First-principles data

Q: What does PBE0-D3(BJ) on r2SCAN+rVV10 geometries give for the reaction Si-O + H2 → Si-H + H-O of one molecule with one Si-O bond in amorphous phosphosilicate with a 1:8 phosphorus-to-silicon atom ratio (represented by Si₃₂P₄O₇₄) (local geometry of one site selected for a low transition state: Si–O 1.63 Å, Si–O–Si 127°, 4 O nearest neighbours at the attacked Si, 2 Si at the leaving O) (remark: the glass is a bond-switching model)?
A: The calculated gap of the cell at Γ (before the molecule comes) is 7.93 eV, the calculated gap of the cell at Γ (with the molecule beside it, before it reacts) is 7.97 eV, the calculated gap of the cell at Γ (at the transition state) is 7.74 eV and the calculated gap of the cell at Γ (in the product) is 7.79 eV.

Q: What does PBE0-D3(BJ) on r2SCAN+rVV10 geometries give for the reaction Si-O + NH3 → Si-NH2 + H-O of one molecule with one Si-O bond in Al₂SiO₅ (amorphous) (one site chosen for a low-lying TS, bond length 1.57 Å, attacked Si neighbors: 4 O, leaving O neighbors: 1 Si + 1 Al, Si–O–Al angle: 147°) (remark: a learned potential made the glass)?
A: The calculated gap of the cell at Γ (before the molecule comes) is 6.51 eV and the calculated gap of the cell at Γ (with the molecule beside it, before it reacts) is 6.35 eV.

Task: estimate the PBE0-D3(BJ) on r2SCAN+rVV10 geometries result for the reaction P=O + H2O → P(OH)-OH of one molecule with one P=O bond in BPSG with an atomic ratio B:P:Si = 3:2:14 (modeled as Si₂₈B₆P₄O₇₅) (at one 1.45 Å bond picked as typical, with the attacked P bonded to O at 1.45, O at 1.57, O at 1.57 and O at 1.58 Å, and the double bond's O to P at 1.45 Å, the 2nd of 2 such) (remark: the glass is a bond-switching model).
Answer: calculated gap of the cell at Γ (before the molecule comes) 7.78 eV, calculated gap of the cell at Γ (with the molecule beside it, before it reacts) 7.89 eV, calculated gap of the cell at Γ (at the transition state) 7.19 eV and calculated gap of the cell at Γ (in the product) 7.81 eV

Task: estimate the PBE0-D3(BJ) on r2SCAN+rVV10 geometries result for the reaction Si-O + H2O → Si-OH + H-O of one molecule with one Si-O bond in fluorosilicate glass (SiOF) with 7 atomic percent fluorine (model composition Si₃₆F₈O₆₈) (for one representative 1.63 Å Si–O bond, attacked Si coordinated by 4 O, leaving O by 2 Si, Si–O–Si angle 130°) (remark: the glass is a bond-switching model).
Answer: calculated gap of the cell at Γ (before the molecule comes) 8.47 eV, calculated gap of the cell at Γ (with the molecule beside it, before it reacts) 8.20 eV, calculated gap of the cell at Γ (at the transition state) 8.37 eV and calculated gap of the cell at Γ (in the product) 8.09 eV

Task: estimate the PBE0-D3(BJ) on r2SCAN+rVV10 geometries result for the reaction Si-O + HCl → Si-Cl + H-O of one molecule with one Si-O bond in Si₂N₂O (amorphous) (attack at the Si of one SiO1N3 unit, 1.64 Å bond taken as typical, leaving O shared by 2 Si with a bridging angle of 126°) (remark: a learned potential made the glass).
Answer: calculated gap of the cell at Γ (before the molecule comes) 5.91 eV, calculated gap of the cell at Γ (with the molecule beside it, before it reacts) 5.94 eV, calculated gap of the cell at Γ (at the transition state) 5.85 eV and calculated gap of the cell at Γ (in the product) 6.00 eV

Q: What does PBE0-D3(BJ) on r2SCAN+rVV10 geometries give for the reaction Si-O + H2O → Si-OH + H-O of one molecule with one Si-O bond in amorphous Hf2Si2O5N2 (at one 1.64 Å bond picked for a low transition state, with the attacked Si bonded to 3 O and 1 N, and the leaving O to 1 Si and 2 Hf at angles of 90° and 138° to the bond) (remark: a learned potential made the glass)?
A: The calculated gap of the cell at Γ (before the molecule comes) is 4.96 eV and the calculated gap of the cell at Γ (with the molecule beside it, before it reacts) is 4.99 eV.

Q: What does PBE0-D3(BJ) on r2SCAN+rVV10 geometries give for the reaction Si-CH3 + H2 → Si-H + CH4 of one molecule with one Si-CH3 bond in amorphous carbon-doped silicon oxide (SiCOH) with a methyl/Si molar ratio of one third (represented by Si₃₀C₁₀O₅₅H₃₀) (scission of a representative 1.83 Å bond, with 3 O and 1 C around the attacked silicon and 3 H and 1 Si around the leaving carbon, whose other bonds lie 110°, 111° and 112° from it) (remark: the glass is a bond-switching model)?
A: The calculated gap of the cell at Γ (before the molecule comes) is 8.00 eV, the calculated gap of the cell at Γ (with the molecule beside it, before it reacts) is 8.06 eV, the calculated gap of the cell at Γ (at the transition state) is 6.57 eV and the calculated gap of the cell at Γ (in the product) is 8.05 eV.

Q: What does PBE0-D3(BJ) on r2SCAN+rVV10 geometries give for the reaction Si-O + HF → Si-F + H-O of one molecule with one Si-O bond in amorphous SiOCN with 11 at.% H (Si₄₀O₄₀N₁₈C₁₀H₁₄ model) (at a single typical bond 1.66 Å long, where the attacked Si has 2 Si–O, 1 Si–N and 1 Si–C bonds and the leaving O has 2 O–Si bonds 120° apart) (remark: the glass is a bond-switching model; the attacked bond doesn't fully break)?
A: The calculated gap of the cell at Γ (at the transition state) is 6.15 eV and the calculated gap of the cell at Γ (in the product) is 6.10 eV.

Q: What does PBE0-D3(BJ) on r2SCAN+rVV10 geometries give for the reaction B-N + H2 → B-H + H-N of one molecule with one B-N bond in amorphous sp²-BN (single reaction site chosen for low ETS and low E_product, 1.51 Å bond, first shell of attacked B: 3 N, of leaving N: 3 B, θ at N = 105° and 135° relative to the bond) (remark: the glass is a bond-switching model; the highest of 3 saddles)?
A: The calculated gap of the cell at Γ (at the transition state) is 4.34 eV.

Q: What does PBE0-D3(BJ) on r2SCAN+rVV10 geometries give for the reaction As-Se + H2O → As-OH + H-Se of one molecule with one As-Se bond in As₂Se₃ (amorphous) (for one representative 2.5 Å As–Se bond, attacked As coordinated by 3 Se, leaving Se by 2 As, As–Se–As angle 88°) (remark: a learned potential made the glass)?
A: The calculated gap of the cell at Γ (before the molecule comes) is 2.62 eV and the calculated gap of the cell at Γ (with the molecule beside it, before it reacts) is 2.58 eV.

Q: What does r2SCAN+rVV10 give for the reaction Si-N + H2O → Si-OH + H-N of one molecule with one Si-N bond in amorphous SiBCN with 8% H (modelled as Si28B24N54C8H10) (at one 1.84 Å bond picked for a low transition state, with the attacked Si bonded to 4 N, and the leaving N to 3 Si at angles of 108° and 129° to the bond) (remark: the glass is a bond-switching model; this glass's gap and easiest reactions may be those of defects)?
A: The calculated gap of the cell at Γ (before the molecule comes) is 2.74 eV, the calculated gap of the cell at Γ (with the molecule beside it, before it reacts) is 2.80 eV, the calculated gap of the cell at Γ (at the transition state) is 2.79 eV and the calculated gap of the cell at Γ (in the product) is 2.83 eV.

Q: What does r2SCAN+rVV10 give for the reaction Zr-O + HCl → Zr-Cl + H-O of one molecule with one Zr-O bond in ZrO₂ (amorphous) (for one representative 2.02 Å Zr–O bond, attacked Zr coordinated by 7 O, leaving O by 3 Zr, at 107° and 145° to the breaking bond) (remark: a learned potential made the glass; the molecule falls apart with no barrier; the attacked bond doesn't fully break)?
A: The calculated gap of the cell at Γ (in the product) is 4.09 eV.

Q: What does PBE0-D3(BJ) on r2SCAN+rVV10 geometries give for the reaction Si-O + CH3OH → Si-OCH3 + H-O of one molecule with one Si-O bond in amorphous carbon-doped silicon oxide (SiCOH) with a methyl/Si molar ratio of two thirds (represented by Si₂₇C₁₈O₄₅H₅₄) (local geometry of one site selected for a low transition state: Si–O 1.63 Å, Si–O–Si 134°, 4 O nearest neighbours at the attacked Si, 2 Si at the leaving O) (remark: the glass is a bond-switching model)?
A: The calculated gap of the cell at Γ (before the molecule comes) is 7.97 eV, the calculated gap of the cell at Γ (with the molecule beside it, before it reacts) is 6.79 eV, the calculated gap of the cell at Γ (at the transition state) is 7.60 eV and the calculated gap of the cell at Γ (in the product) is 7.84 eV.

Task: estimate the r2SCAN+rVV10 result for the reaction Si-O + H2 → Si-H + H-O of one molecule with one Si-O bond in SiO₂ (amorphous) (for one representative 1.62 Å Si–O bond, attacked Si coordinated by 4 O, leaving O by 2 Si, Si–O–Si angle 139°) (remark: a learned potential made the glass; the highest of 2 saddles).
Answer: calculated gap of the cell at Γ (at the transition state) 5.03 eV

Q: What does PBE0-D3(BJ) on r2SCAN+rVV10 geometries give for the reaction Y-O + HF → Y-F + H-O of one molecule with one Y-O bond in Y₂Si₂O₇ (amorphous) (reaction at one typical 2.19 Å bond, where the attacked Y has 7 O ligands and the departing O binds 1 Si and 2 Y at 97° and 123° to that bond) (remark: a learned potential made the glass; the molecule falls apart with no barrier; the attacked bond doesn't fully break)?
A: The calculated gap of the cell at Γ (in the product) is 6.70 eV.

Q: What does PBE0-D3(BJ) on r2SCAN+rVV10 geometries give for the reaction La-O + HF → La-F + H-O of one molecule with one La-O bond in La₂Si₂O₇ (amorphous) (reaction at one typical 2.45 Å bond, where the attacked La has 7 O ligands and the departing O binds 1 Si and 2 La at 97° and 145° to that bond) (remark: a learned potential made the glass)?
A: The calculated gap of the cell at Γ (before the molecule comes) is 6.68 eV.

Q: What does PBE0-D3(BJ) on r2SCAN+rVV10 geometries give for the reaction Al-N + HCl → Al-Cl + H-N of one molecule with one Al-N bond in AlN (amorphous) (at one representative 1.92 Å Al–N bond, attacked Al coordinated by 4 N, leaving N by 4 Al at 102°, 106° and 124° to that bond) (remark: a learned potential made the glass; the molecule falls apart with no barrier)?
A: The calculated gap of the cell at Γ (in the product) is 4.61 eV.

Task: estimate the PBE0-D3(BJ) on r2SCAN+rVV10 geometries result for the reaction Si-CH3 + NH3 → Si-NH2 + CH4 of one molecule with one Si-CH3 bond in a-SiCN:H with 39 at.% H (modeled as Si₃₆N₂₂C₂₈H₅₄) (scission of a representative 1.87 Å bond, with 2 N and 2 C around the attacked silicon and 3 H and 1 Si around the leaving carbon, whose other bonds lie 110°, 111° and 113° from it) (remark: the glass is a bond-switching model).
Answer: calculated gap of the cell at Γ (before the molecule comes) 5.67 eV, calculated gap of the cell at Γ (with the molecule beside it, before it reacts) 5.62 eV, calculated gap of the cell at Γ (at the transition state) 5.40 eV and calculated gap of the cell at Γ (in the product) 5.66 eV

Q: What does PBE0-D3(BJ) on r2SCAN+rVV10 geometries give for the reaction B-O + NH3 → B-NH2 + H-O of one molecule with one B-O bond in borosilicate glass with four B to 15 Si (modelled as Si30B8O72) (at one 1.37 Å bond picked for a low transition state, with the attacked B bonded to 3 O, and the leaving O to 1 B and 1 Si at an angle of 124° to the bond) (remark: the glass is a bond-switching model)?
A: The calculated gap of the cell at Γ (before the molecule comes) is 8.24 eV, the calculated gap of the cell at Γ (with the molecule beside it, before it reacts) is 7.73 eV, the calculated gap of the cell at Γ (at the transition state) is 7.39 eV and the calculated gap of the cell at Γ (in the product) is 7.59 eV.

Task: estimate the PBE0-D3(BJ) on r2SCAN+rVV10 geometries result for the reaction Si-N + H2O → Si-OH + H-N of one molecule with one Si-N bond in hydrogenated amorphous silicon carbonitride (SiCN:H) with 21% H (modelled as Si46N32C26H28) (at one 1.79 Å bond picked for a low transition state and for a low product, with the attacked Si bonded to 1 H and 3 N, and the leaving N to 3 Si at angles of 89° and 120° to the bond) (remark: the glass is a bond-switching model; this glass's gap and easiest reactions may be those of defects).
Answer: calculated gap of the cell at Γ (before the molecule comes) 3.19 eV, calculated gap of the cell at Γ (with the molecule beside it, before it reacts) 3.21 eV and calculated gap of the cell at Γ (in the product) 3.30 eV

Q: What does PBE0-D3(BJ) on r2SCAN+rVV10 geometries give for the reaction Si-H + HF → Si-F + H2 of one molecule with one Si-H bond in a-Si:H (10% H, H₁₂Si₁₀₈ cell) (at one 1.49 Å bond picked for a low transition state, with the attacked Si bonded to H at 1.49, H at 1.49, Si at 2.30 and Si at 2.30 Å, and the leaving H to Si at 1.49 Å, the 1st of 2 such) (remark: a learned potential made the glass)?
A: The calculated gap of the cell at Γ (before the molecule comes) is 2.33 eV, the calculated gap of the cell at Γ (with the molecule beside it, before it reacts) is 2.33 eV and the calculated gap of the cell at Γ (in the product) is 2.32 eV.

Q: What does PBE0-D3(BJ) on r2SCAN+rVV10 geometries give for the reaction Zr-O + HF → Zr-F + H-O of one molecule with one Zr-O bond in Zr₂Al₂O₇ (amorphous) (for one 2.03 Å bond chosen for a low-energy transition state, attacked Zr bonded to 7 O, leaving O bonded to 1 Al and 2 Zr at 104° and 129° to that bond) (remark: a learned potential made the glass)?
A: The calculated gap of the cell at Γ (before the molecule comes) is 5.81 eV.

Q: What does PBE0-D3(BJ) on r2SCAN+rVV10 geometries give for the reaction Hf-O + H2 → Hf-H + H-O of one molecule with one Hf-O bond in amorphous HfO2 (at one 2 Å bond picked as typical, with the attacked Hf bonded to 5 O, and the leaving O to 4 Hf at angles of 102°, 108° and 123° to the bond) (remark: a learned potential made the glass)?
A: The calculated gap of the cell at Γ (before the molecule comes) is 6.11 eV and the calculated gap of the cell at Γ (with the molecule beside it, before it reacts) is 6.15 eV.

Q: What does PBE0-D3(BJ) on r2SCAN+rVV10 geometries give for the reaction Si-N + HF → Si-F + H-N of one molecule with one Si-N bond in a-SiN:H ([H] = 20 at.%, cell composition Si₄₄N₆₂H₂₆) (for one 1.78 Å bond chosen for a low-energy transition state, attacked Si bonded to 4 N, leaving N bonded to 1 H and 2 Si at 112° and 133° to that bond) (remark: the glass is a bond-switching model; the attacked bond doesn't fully break)?
A: The calculated gap of the cell at Γ (in the product) is 5.79 eV.